First-principles data

B1 NbC, at a pressure of 2.5 GPa; DFT-PBEsol; electronic density of states near the Fermi level (within about 0.2 eV) 0.358 states/eV per atom; average vF 8.217 10⁵ m/s; free-carrier plasma energy averaged over all directions 7.623 eV; (ρλ)_avg over directions 7.028 10⁻¹⁶ Ω m²
CuAl2-type Ta₂Ni; DFT-r2SCAN; electronic density of states near the Fermi level (within about 0.2 eV) 0.868 states/eV per atom
hcp Re (space group P63/mmc), +1.5% biaxial strain in the (10-10) plane; DFT-PBE; electronic density of states near the Fermi level (within about 0.2 eV) 0.820 states/eV per atom; E(ε) − E(0) 13.29 meV/atom; average in-plane normal stress (+ tensile, − compressive) 9.573 GPa
hcp Mg (space group P63/mmc); DFT-PBEsol; electronic density of states near the Fermi level (within about 0.2 eV) 0.412 states/eV per atom; average vF 9.920 10⁵ m/s; free-carrier plasma energy averaged over all directions 7.750 eV; in-plane Drude plasma frequency 7.605 eV; Drude plasma frequency for light polarized along c 8.031 eV; (ρλ)_avg over directions 9.374 10⁻¹⁶ Ω m²
MoPt (space group Pmma); DFT (LDA); electronic density of states near the Fermi level (within about 0.2 eV) 0.703 states/eV per atom; average vF 3.882 10⁵ m/s
cubic Laves phase LaAl₂; DFT-PBEsol; electronic density of states near the Fermi level (within about 0.2 eV) 0.641 states/eV per atom; free-carrier plasma energy averaged over all directions 3.720 eV; (ρλ)_avg over directions 15.75 10⁻¹⁶ Ω m²
V₃S₂ (space group R32); DFT (LDA); electronic density of states near the Fermi level (within about 0.2 eV) 1.122 states/eV per atom
Ta₃MoC₂ (space group P3m1); DFT-r2SCAN; electronic density of states near the Fermi level (within about 0.2 eV) 0.290 states/eV per atom; shear modulus (VRH average) 145.6 GPa; Young's modulus E in the Hill approximation 370.9 GPa; elastic stiffness c11 495.3 GPa; elastic stiffness c12 164.7 GPa; elastic stiffness c13 156.9 GPa
W₃Ta (space group P4₂/mmc); DFT-r2SCAN; electronic density of states near the Fermi level (within about 0.2 eV) 0.624 states/eV per atom; shear modulus (VRH average) 110.0 GPa; Young's modulus E in the Hill approximation 292.4 GPa; elastic stiffness c11 555.7 GPa; elastic stiffness c12 157.2 GPa; elastic stiffness c13 159.4 GPa
InP₃ (space group R3̄m); PBE+rVV10L; electronic density of states near the Fermi level (within about 0.2 eV) 0.130 states/eV per atom
Cu (space group Fm3̄m), at a pressure of 4.5 GPa; DFT-PBEsol; electronic density of states near the Fermi level (within about 0.2 eV) 0.295 states/eV per atom; average vF 10.93 10⁵ m/s; free-carrier plasma energy averaged over all directions 9.175 eV; (ρλ)_avg over directions 6.417 10⁻¹⁶ Ω m²; vs measured: Cu (Fm-3m) at ambient pressure: plasma energy 9.3 eV (optical constants)
B2 NiZn; DFT-PBE; electronic density of states near the Fermi level (within about 0.2 eV) 0.589 states/eV per atom; average vF 4.542 10⁵ m/s